Simulation summary

When HfTa2W3C6 (P4mm) is calculated with DFT (PBEsol) (remark: without LO-TO splitting), the highest zone-center phonon is 686 cm⁻¹.